DFT results

compound  space group  theory  colour CIELAB (L*)  colour CIELAB (a*)  colour CIELAB (b*)  colour CIELAB (C*)
Ta2VIr  P4_2/mmc  DFT (r2SCAN)  85  -2  1  2
La2Pd21Si6  Fm-3m  DFT (r2SCAN)  79  2  8  8